DFT results

Within HSE06 hybrid DFT, a neutral vacancy on the La sublattice (8-fold site) in La₅SnGe₂ [Fmmm, #69] (32-atom cell, from the pure elements) (remark: doubtful: it includes the strain energy of another functional's geometry) is found to have a ΔEf of 1.80 eV.
The neutral H interstitial in Pd₈AgZn₂ [C2/m, #12] (33-atom cell, from the pure elements) was studied in SOGGA (remark: doubtful: it includes the strain energy of another functional's geometry), where its ΔEf equals -0.44 eV.